Simulation summary

Task: estimate the HSE06 result for a (100) slab of tetragonal Cu₂InAlSe₄ [I4̄2m] (film 11.3 angstroms in thickness).
Answer: VBM depth below vacuum 5.19 eV

Task: estimate the CAM-B3LYP result for trigonal SrBi₂O₆ [P3̄1m].
Answer: theoretical max. energy gap near E_F 5.772 eV and theoretical energy separation between the highest filled and lowest empty states 5.772 eV
Measurements on it find an optical gap of 2.0 eV (diffuse reflectance).

Task: estimate the SG4 result for S_O in rocksalt cadmium(II) oxide (1 of 16 replaced).
Answer: DOS near E_F (about ±0.4 eV) 0.220 states/eV per atom

Task: estimate the PBEsol result for Pd_Ag in tetragonal Nb₂MoRu₄Ag [P4/mmm] (1 of 4 replaced).
Answer: unit-cell edge length a 3.998 Å, lattice parameter c 7.431 Å, average distance from the impurity site to the 14 nearest atoms 2.892 Å and change in average atomic volume -1.387 %

Task: estimate the PET-MAD-S 1.6+D3(BJ) (machine-learned potential) result for trigonal PoBiBr [P3m1].
Answer: heat of formation -0.57 eV atom⁻¹

Task: estimate the PBEsol result for Ca3EuGe2As4 [Cm].
Answer: theoretical bandgap 0.00 eV

Task: estimate the PBEsol result for tetragonal VPd₇ [I4/mmm].
Answer: B_0 211 GPa

Q: What does r²SCAN+rVV10+SOC give for Pb_Al in orthorhombic Ga₃AlSb₄ [C222₁] (1 of 4 replaced) (remark: doubtful: it includes the strain energy of another functional's geometry)?
A: The substitution energy is 1.52 eV.

Q: What does PBEsol give for a (101̄1) slab of hexagonal Mg₄Zn₃ [P6₃/m] (film 7.7 angstroms in thickness)?
A: The E_vac − E_F is 3.45 eV.

Task: estimate the HSE06 result for a (100) slab of orthorhombic CdZn₄SeTe₄ [Imm2] (film 6.4 angstroms in thickness).
Answer: theoretical E_g^dir 2.561 eV

Q: What does EAM (force field) give for triclinic Ta₈AgAu₃ [P1] (remark: doubtful: it relaxed to a cell whose proportions differ from the given one's by over 8%)?
A: The arithmetic mean of the Voigt and Reuss shear moduli is 48.57 GPa, the aggregate Young's modulus Y (VRH) is 132.4 GPa, the largest normal-mode wavenumber at the simulation cell's Brillouin-zone center is 160.2 cm⁻¹, the mixing enthalpy with respect to C2/m Ta₂Au and C2/m Ta₂Ag is -4.695 meV atom⁻¹, the Hill-averaged Poisson ratio is 0.363 and the longitudinal sound speed in the polycrystalline material is 3.733 km/s.

Q: What does HSE06 give for a (100) slab of tetragonal HfCoGe₂ [P4/nmm] (film 11.3 angstroms in thickness)?
A: The theoretical bandgap is 0.00 eV.